Calculated properties

1. Pt$_{2}$ZnGa$_{2}$ [P$\bar{3}$m1]: PET-OMat-S (machine-learned potential) polycrystalline shear modulus in the Voigt-Reuss-Hill approximation 45.10 GPa, Hill-averaged Young's modulus 121.3 GPa, elastic stiffness c11 181.3 GPa, elastic stiffness c12 90.90 GPa, elastic stiffness c13 106.2 GPa, elastic stiffness c33 210.3 GPa
2. La$_{2}$AgC [R$\bar{3}$m]: MACE-MPA-0 (machine-learned potential) polycrystalline shear modulus in the Voigt-Reuss-Hill approximation 16.91 GPa, Hill-averaged Young's modulus 44.63 GPa, elastic stiffness c11 67.78 GPa, elastic stiffness c12 33.73 GPa, elastic stiffness c13 29.68 GPa, elastic stiffness c33 53.32 GPa
3. Ga$_{8}$P$_{7}$As [F$\bar{4}$3m]: PET-MAD-S 1.6+D3(BJ) (machine-learned potential) κ$_{l}$,avg (300 K) 48.02 W m-1 K-1, average lattice thermal conductivity of the isotopically pure crystal at 300 K 50.16 W m-1 K-1
4. YCd$_{2}$AsO$_{6}$ [R3]: PBEsol B$_{0}$ 158 GPa